{"compound": "AcAgOS", "space_group": "P4/nmm", "method": "MACE-MPA-0+D3(BJ) (machine-learned potential)", "formation enthalpy [eV/atom]": -2.13}
{"compound": "Pd₄Se", "space_group": "P4̄2₁c", "method": "OFR2", "DOS within ~0.2 eV of E_F [states/eV per atom]": 0.476}
{"compound": "BaZrO₃", "space_group": "C222₁", "system": "with the lattice vectors of BaTiO₃", "method": "DFT (PBEsol)", "mean nearest-neighbour distance [angstrom]": 2.124, "average nearest-neighbor distance at the 6-coordinate Zr site [angstrom]": 2.021}
{"compound": "Sn4Se5S", "space_group": "P2/m", "method": "HSE12s", "remark": "doubtful: it includes the strain energy of another functional's geometry", "mixing enthalpy with respect to R3̄m Sn₂Se₃ and R3̄m Sn₂S₃ [meV per atom]": 2.033}